Computed values

B3LYP run on GeO8ScSiTa in I-4m2, +1.6% (001) biaxial strain finished: computed minimum direct band gap = 5.927 eV